Simulation summary

[r2SCAN-D4//ωB97X-D3(BJ)] gas-phase conversion of Al(CH3)2Cl to Al(CH3O)(CH3)2 via protonolysis by CH3OH with release of HCl: reaction enthalpy at 298 K = 28.7 kJ/mol
[ωB97M-V/SMD//B3LYP-D4] fourth transition state in the aqueous cleavage of the Si-N bond of Si(SiH3)(NH2)2-NHSiH3 (a cluster model of silicon-rich nitride) by HF with H3O⁺, 3 further explicit waters, etchant at 1 mol/L, its parts already together, associative path; at this point: 2 H transfers: Si-N Wiberg bond order (bond to the leaving group) = 0.58, intrinsic atomic orbital charge on the central Si = 1.46 e, intrinsic atomic orbital charge on the leaving N = -1.11 e
[harmonic transition-state theory on rev-vdW-DF2] AlHCl2(a) → AlHCl(a) + Cl(a) on the Ir(111) facet (remark: this method missed its lab check on barriers): log10 of the reaction probability per collision from the gas (300 °C) = 0.0
[PBEsol ΔSCF on r2SCAN+rVV10 geometries] amorphous Al2O3 surface at a coverage of 7.2 OH per nm², B atom (bonded to 3 Cl, and to O of the surface) of intact adsorbed BCl3, adsorbed at a surface density of 0.90 × 10¹⁴ per cm² (remark: not checked against measurements; one small patch, and a learned potential made the glass; the surface is metastable, as it has a lower form; a bond of the surface opens): core-level B 1s binding-energy shift (relative to B bonded to 3 Cl in gaseous BCl3) = -1.92 eV
[r2SCAN + Boltzmann transport with a constant relaxation time] rhombohedral Pt2Te3 (R-3m), geometry optimized at the r²SCAN level (remark: this method missed its lab check on Hall coefficients for a constant mean free path; without dispersion, so weakly bound layers or chains may lie too far apart; so anisotropic that a polycrystal's value can lie far from the mean): ordinary weak-field Hall coefficient at 295 K (negative if electron-like) (field along a) = 7.55 ×10⁻¹⁰ m³/C, ordinary weak-field Hall coefficient at 295 K (negative if electron-like) (field along c) = 8.55 ×10⁻¹⁰ m³/C, ordinary weak-field Hall coefficient at 295 K (negative if electron-like) (averaged over directions) = 7.89 ×10⁻¹⁰ m³/C
[r2SCAN+rVV10] amorphous TiO2 with 4.1 OH per nm², reaction O-H* + HfCp(OMe)3 → O-Hf(C5H5)(OMe)2* + MeOH (HfCp(OMe)3 = (cyclopentadienyl)trimethoxohafnium), 1.46 nm² cell (remark: not checked against measurements; one patch of a glass that a learned potential made): reaction energy (from the separated reactants to the adsorbed products) = -2.54 eV, reaction energy (from the separated reactants to the separated products) = -1.12 eV, desorption energy of the gaseous product = 1.42 eV
[ωB97M-V//ωB97X-D3(BJ)] gaseous TiCpCl, name: chloro(cyclopentadienyl)titanium: Ti 3d share of the orbital emptied by vertical ionization = 70 %, Ti 4s share of the orbital emptied by vertical ionization = 23 %, root-mean-square radius of the orbital emptied by vertical ionization = 1.4 Å
[HSE06 on r2SCAN geometries] amorphous InGaZnO_x (In/Ga/Zn molar ratio 5/1/3), In atom (bonded to 6 O at 2.09 to 2.35 Å), defect-free, melt-quenched sample 4 (remark: such values missed their lab check, which had only other elements; a learned potential made the glass): quadrupole coupling C_Q of ¹¹⁵In = -132 MHz
[RPBE] hcp Co (P63/mmc), S on Co's site (remark: this method missed its lab check): lowest principal value of the elastic dipole (positive if it expands the crystal) = 0.8 eV, middle principal value of the elastic dipole (positive if it expands the crystal) = 2.1 eV, highest principal value of the elastic dipole (positive if it expands the crystal) = 2.1 eV
[r2SCAN+rVV10] antiparallel bilayer of Bi2Se3 on InSe sliding from AbbA BaCbA to AbbA CbAcB stacking, bottom-up stacking notation, uppercase anions, strained into a commensurate 1×1 cell (remark: not checked against measurements): sliding barrier (out of AbbA CbAcB stacking) = 23.49 meV per unit cell, sliding barrier per area (out of AbbA CbAcB stacking) = 1.636 meV/Å², sliding barrier (out of AbbA BaCbA stacking) = 17.27 meV per unit cell, peak interlayer shear stress (out of AbbA CbAcB stacking) = 356 MPa
[G0W0 from r2SCAN + r2SCAN relaxation energies] gallium(III) nitride, Ti_i (remark: a lower state may be missing; less sure for a partly filled d or f shell; an unsure finite-size correction; the host's gap may be too narrow; not converged with the cell's size; not checked against measurements): transition level above valence band (+4/+3) = 0.88 eV
[LAK ΔSCF on r2SCAN geometries] amorphous In-Ga-Zn oxide (In:Ga:Zn = 1:1:4), Ga atom (neighbours O at 1.87, 1.92, 1.94, 1.95 and 2.02 Å; nearest metal Zn at 2.99 Å; 2.47 Å from the defect) at interstitial H (charge +1; as a hydroxyl; nearest metals Ga at 2.5 Å, Zn at 2.5 Å, Zn at 2.6 Å, Zn at 2.7 Å and In at 2.8 Å) (remark: not checked against measurements; a learned potential made the glass; without the cell's charged background, about 0.2 eV higher per unit of positive charge): core-level Ga 2p binding-energy shift (relative to its element's mean in the defect-free film) = 0.24 eV
[rev-vdW-DF2//r2SCAN+rVV10] CF2 adsorbed at the bare (110) facet of In0.5Ga0.5As, not dissociated, surface concentration 0.69E14 cm-2 (remark: the same calculation in r2SCAN+rVV10 missed its lab check; the alloy is an ordered stand-in; a bond of the surface opens): adsorption energy (negative if bound) = -1.35 eV
[r2SCAN + T-matrix and Boltzmann transport] alpha-beryllia, H_O, orientationally averaged, 1×10²⁰ cm⁻³ defects in the -1 charge state, H displaced on relaxation into an interstitial–vacancy-like pair, without phonon–carrier scattering (remark: this method missed its lab check on dopants that give free carriers; the defect's scattering is probably a little low): reduction of the lattice thermal conductivity at 300 K = 57 %, added thermal resistivity at 300 K = 3.7 m K/kW
[r²SCAN] InGaZnO4 in the amorphous phase, O atom (bonded to 1 In, 1 Ga and 1 Zn; 2.74 Å from the defect) at an O vacancy (charge 0; the missing O was bonded to 2 In and 1 Zn; nearest metals In at 1.8 Å, In at 1.8 Å, Zn at 2.9 Å, Zn at 3.4 Å and Ga at 3.6 Å) (remark: not checked against measurements; a learned potential made the glass; with the core hole its sign may differ): initial-state O 1s binding-energy shift (relative to its element's mean in the defect-free film) = -0.72 eV, initial-state O 1s binding-energy shift (relative to the same atom without the defect) = 0.23 eV
[RPBE//r2SCAN+rVV10] gaseous GaF2Br (remark: only r2SCAN+rVV10 has a lab check's verdict): dimerisation energy (per dimer, negative if bound) = -1.08 eV